CdGaAlS4 [I-4, tetragonal] / r²SCAN / hole mass (in the ab plane): 2.6 m_e / hole mass (along c): 1.9 m_e
FeIn2SnO6 [P1, triclinic] / r2SCAN+U / hole mass (at 26° from [01−1]): 30 m_e
SbNH3F6 [C2/c, monoclinic] / r2SCAN+rVV10 / hole mass (along [10−1]): 20 m_e / hole mass (at 21° from [101]): 29 m_e / hole mass (along b): 30 m_e
La2O2(O2) [Immm] / r²SCAN / hole mass (along b): 1.3 m_e / hole mass (along c): 2.0 m_e / hole mass (along a): 2.5 m_e
LaPoCl [P4/nmm, tetragonal] / r2SCAN+rVV10 / hole mass (in the ab plane): 0.35 m_e / hole mass (along c): 1.6 m_e
Sr2GdSbO6 [P21/c] / r²SCAN / hole mass (along b): 1.6 m_e / hole mass (along a): 2.0 m_e / hole mass (normal to the ab plane): 17 m_e
Rb3GdI4Br2 [C2, monoclinic] / r2SCAN+rVV10 / hole mass (at 16° from the normal to the ab plane): 2.3 m_e / hole mass (at 16° from a): 7.9 m_e / hole mass (along b): 43 m_e
FrZnVF6 [Imma] / r2SCAN+U / hole mass (along c): 42 m_e / hole mass (along a): 47 m_e
Rb3NaCo2Br8 [P-3m1] / r2SCAN+U+rVV10 / hole mass (in the ab plane): 10 m_e / hole mass (along c): 30 m_e
Na2PbPuCl8 [P2/m, monoclinic] / r2SCAN+rVV10 / hole mass (along [101]): 0.37 m_e / hole mass (along b): 6.8 m_e
Rb2TlTaS4 [I-4] / r2SCAN+rVV10 / hole mass (in the ab plane): 3.2 m_e / hole mass (along c): 2.9 m_e
Tl2Rh2NpS6 [C2/m, monoclinic] / r²SCAN / hole mass (along b): 1.2 m_e / hole mass (at 22° from [101]): 2.2 m_e / hole mass (at 8° from [10−1]): 4.9 m_e
lithium nitridotungstate [P4_2/nmc, tetragonal] / r²SCAN / hole mass (in the ab plane): 1.2 m_e / hole mass (along c): 8.7 m_e
RbAgS [P63/mmc] / r2SCAN+rVV10 / hole mass (in the ab plane): 0.33 m_e / hole mass (along c): 8.3 m_e
MnPaTeS2 [P2_1/m, monoclinic] / r²SCAN / hole mass (along b): 1.9 m_e / hole mass (along c): 2.1 m_e
ZnCo2SbO6 [P1, triclinic] / r2SCAN+U / hole mass (at 17° from the normal to the bc plane): 2.1 m_e / hole mass (at 3° from c): 4.9 m_e / hole mass (at 20° from [110]): 9.6 m_e
NaAlMo2O8 [P-3m1] / r²SCAN / hole mass (in the ab plane): 1.9 m_e
WO(P2O7) [Pnma, orthorhombic] / r²SCAN / hole mass (along b): 3.1 m_e
Cs2AuBr [P4/mmm, tetragonal] / r2SCAN+rVV10 / hole mass (in the ab plane): 0.60 m_e / hole mass (along c): 0.80 m_e
Tl6WO12 [R-3] / r²SCAN / hole mass (in the ab plane): 5.8 m_e / hole mass (along c): 7.6 m_e
SmMnTeO6 [Cc] / r2SCAN+U / hole mass (along b): 3.6 m_e / hole mass (at 25° from [10−1]): 3.9 m_e / hole mass (at 11° from [101]): 15 m_e
vanadium(IV) chloride [P-1, triclinic] / r2SCAN+U+rVV10 / hole mass (at 17° from [1−10]): 4.6 m_e / hole mass (at 25° from [10−1]): 9.8 m_e / hole mass (at 13° from [111]): 17 m_e
AgTaO(SeO3)2 [Cmcm, orthorhombic] / r2SCAN+rVV10 / hole mass (along b): 4.6 m_e / hole mass (along c): 5.2 m_e
RbMgNpTe3 [Cmcm, orthorhombic] / r2SCAN+rVV10 / hole mass (along a): 0.24 m_e / hole mass (along b): 4.0 m_e / hole mass (along c): 19 m_e
RbNa2PmI6 [R3, rhombohedral] / r2SCAN+rVV10 / hole mass (in the ab plane): 5.8 m_e / hole mass (along c): 6.7 m_e
K2HgBr2F2 [I4/mmm, tetragonal] / r2SCAN+rVV10 / hole mass (in the ab plane): 2.0 m_e / hole mass (along c): 14 m_e
HgCdCl2 [R-3m] / r2SCAN+rVV10 / hole mass (in the ab plane): 0.64 m_e / hole mass (along c): 13 m_e
KFeSiO4 [P63] / r2SCAN+U / hole mass (in the ab plane): 7.6 m_e / hole mass (along c): 16 m_e
Sr2Ac3PaN6 [C2/m] / r²SCAN / hole mass (along [101]): 0.80 m_e / hole mass (along b): 1.1 m_e / hole mass (along [10−1]): 2.2 m_e
LiNiPtO4 [Imma] / r2SCAN+U / hole mass (along b): 1.1 m_e / hole mass (along c): 3.0 m_e / hole mass (along a): 3.5 m_e
InNbOCl4 [C2, monoclinic] / r2SCAN+rVV10 / hole mass (at 2° from c): 0.33 m_e / hole mass (along b): 2.4 m_e / hole mass (at 2° from the normal to the bc plane): 4.1 m_e
BaSrGe [Pnma, orthorhombic] / r²SCAN / hole mass (along b): 0.10 m_e / hole mass (along a): 0.94 m_e / hole mass (along c): 1.4 m_e